Computed values

- Se₈₇Ga₁₃ glass: DFT (r2SCAN) static relative permittivity εr 11.309
- amorphous As35Te65: DFT (r2SCAN) static relative permittivity εr 21.300
- S₇₃Sb₂₇ glass: DFT (r2SCAN) static relative permittivity εr 12.599
- Se₈₃Ga₁₇ glass: DFT (r2SCAN) static relative permittivity εr 11.322